Computed values

DFT-PBEsol predicts that InGaPAs [No. 156] (+1.6% biaxial strain in the (10-10) plane, other dimensions held) has an elastic strain energy of 5.576 meV per atom and a mean in-plane stress (negative in compression) of 2.313 GPa.
GAM predicts that CdHgSTe [Pmm2] (+0.8% biaxial strain in the (001) plane) has an elastic strain energy of 0.324 meV per atom and a mean in-plane stress (negative in compression) of 0.302 GPa.
DFT-PBEsol predicts that pseudocubic Si3P4 [No. 215] (-1.5% biaxial strain in the (110) plane) has an elastic strain energy of 4.619 meV per atom and a mean in-plane stress (negative in compression) of -2.713 GPa.
CHGNet 0.3.0 (machine-learned potential) predicts that AgAlSe2 [P3m1] (-0.75% uniaxial strain along [1-100]) has an elastic strain energy of 0.150 meV per atom and a stress along the uniaxial loading direction (positive for tension) of -0.237 GPa.
HSE06+D3(BJ) gives Zr4P2Se3S [No. 6] (-2.25% uniaxial strain along [100], other dimensions held) an elastic strain energy of 5.896 meV per atom and a stress along the uniaxial loading direction (positive for tension) of -4.152 GPa.
SCC-DFTB (tight binding) predicts that bct silicon [No. 139] (+1.5% uniaxial strain along [001], other dimensions held) has an elastic strain energy of 2.686 meV per atom and a stress along the uniaxial loading direction (positive for tension) of 2.623 GPa.
SevenNet-l3i5 (machine-learned potential) predicts that ZrAuGa [No. 216] (-0.75% uniaxial strain along [001]) has an elastic strain energy of 0.258 meV per atom and a stress along the uniaxial loading direction (positive for tension) of -0.519 GPa.
optB88-vdW gives Pb3SnSeTe3 [No. 123] (+3% biaxial strain in the (001) plane, other dimensions held) an elastic strain energy of 20.15 meV per atom and a mean in-plane stress (negative in compression) of 2.850 GPa.
DFT-r2SCAN predicts that Al4As3Sb [No. 25] (-0.5% biaxial strain in the (001) plane) has an elastic strain energy of 0.430 meV per atom and a mean in-plane stress (negative in compression) of -0.562 GPa.
DFT-PBEsol gives RuAl2 [Fddd] (+1% biaxial strain in the (100) plane) an elastic strain energy of 3.347 meV per atom and a mean in-plane stress (negative in compression) of 3.823 GPa.
GFN1-xTB (tight binding) gives β-Ga2O3 [C2/m] (-4.5% biaxial strain in the (001) plane, other dimensions held) an elastic strain energy of 44.84 meV per atom and a mean in-plane stress (negative in compression) of -15.68 GPa.
SevenNet-l3i5 (machine-learned potential) gives Na2CuAs [No. 63] (-1% uniaxial strain along [001]) an elastic strain energy of 0.246 meV per atom and a stress along the uniaxial loading direction (positive for tension) of -0.370 GPa.